Simulation summary

Task: estimate the PBEsol result for CaLaAuCu intermetallic (P3m1) (on the lattice of CaLaIrCu).
Answer: basal-plane ρe-ph at 300 K 51.21 uOhm cm, phonon-limited resistivity along the c axis at 300 K 66.30 uOhm cm, λep 0.467 and conduction-electron mean free path at 300 K 3.099 nm

Q: What does PBEsol give for RuNi intermetallic (P3m1)?
A: The basal-plane ρe-ph at 300 K is 16.51 uOhm cm, the phonon-limited resistivity along the c axis at 300 K is 30.83 uOhm cm, the λep is 0.534 and the conduction-electron mean free path at 300 K is 3.256 nm.